1. tantalum metal (space group Im3̄m), substitutional V (Ta site) at the 1/2⟨111⟩ dislocation of screw character, b = 1/2⟨111⟩, line direction ⟨111⟩, defect spacing of 8.5 Å along the line: PBEsol dNN(V) at the dislocation core 2.69 Å, Loewdin partial charge of the vanadium atom at the dislocation core 0.36 e, distance r from the core center, most stable site 2.9 Å, excess Voronoi volume of the lowest-energy site, evaluated in the undecorated dislocation core 0.6 %